Computed values

We ran BLYP on IrSi<sub>2</sub> in Fm-3m, No. 225 and found that its ΔE<sub>f</sub> is -0.3 eV atom⁻¹. When Pd2NiSi4 in R-3m is calculated with SevenNet-l3i5 (machine-learned potential), the ΔE<sub>f</sub> is -0.4 eV atom⁻¹. We ran RPA@r2SCAN on NbRe in Cmmm, No. 65 and found that its ΔE<sub>f</sub> is -0.2 eV atom⁻¹. In experiments on Zr2Si (CuAl2 type, I4/mcm), the formation enthalpy is -50 kcal/mol (298 K). We ran SevenNet-l3i5 (machine-learned potential) on Zr2Si in P63/mmc and found that its ΔE<sub>f</sub> is -0.6 eV atom⁻¹.